{"formula": "Sr2CuO2Br2", "sg": "I4/mmm", "case": "neutral Br vacancy defect, 35-site supercell", "xc": "PBE+D3(BJ)", "mean outward NN displacement Δr around the defect [Å]": 0.058, "largest atomic shift in the host crystal [Å]": 0.089}
{"formula": "GaLuO3", "sg": "Cm", "xc": "HSE06+D3(BJ)-ATM", "calculated widest gap in the density of states around E_F [eV]": 3.558, "calculated energy gap between occupied and unoccupied states [eV]": 3.558}
{"formula": "IrO2", "sg": "Pa-3", "case": "(110) surface, 6.9 Å film", "xc": "r2SCAN meta-GGA", "surface energy γ [J/m^2]": 2.25}
{"formula": "CSi3", "sg": "P3m1", "case": "(11-20) surface, t_film = 5.1 Å", "xc": "DFT (PBEsol)", "density of electronic states g(E) within roughly 0.2 eV on either side of the Fermi level [states/eV per atom]": 0.441}